At the r²SCAN-L level, C18H10F2N2O4 [P-1] shows a calculated E_gap of 0.00 eV.